First-principles data

Neutral Se on the Mg site (Se_Mg) in kieserite-type MgH2SeO5 (36-atom simulation cell, with respect to the elemental phases) was studied in DFT (PBE), where its E_form equals 7.5 eV.
A 2D form of ordered W0.5Mo0.5STe (Pm, #6) (layer count 2) was studied in DFT-LDA, where its workfunction equals 5.1 eV.
Within PET-MAD-S 1.6 (machine-learned potential), Bi substituting for Nb in TaNb2N3 (P-6m2) (under +1.5% of biaxial strain in the (0001) plane, 1 in 8) is found to have a ΔE_sub of 6.4 eV.
Substitutional Mo on the Ta site (Mo_Ta) in AgTaS3 (Cmcm, #63) (site fraction 1/6) was studied in r2SCAN meta-GGA, where its ΔE_sub equals 2.1 eV.
Within PET-OMat-S+D3(BJ) (machine-learned potential), a neutral N vacancy (V_N) in w-aluminum nitride (48-atom supercell, Al-rich conditions) is found to have an E_form of 1.6 eV.
Within PBE+D3, a neutral As vacancy (V_As) (next to 4 Ga) in ordered Ga0.5Al0.5P0.75As0.25 (Pm, #6) (32-atom simulation cell, with respect to the elemental phases) (remark: doubtful: it includes the strain energy of another functional's geometry) is found to have an E_form of 2.9 eV.
Within HSE06 hybrid DFT, a 2D form of NiIBr is found to have a magnetic moment of 0.7 Bohr magnetons per atom.
ordered In0.5Al0.5P0.5As0.5 (11-20) (R3m, #160) (4.1 Å slab) was studied in DFT (PBE), where its electron affinity (EA) equals 3.6 eV.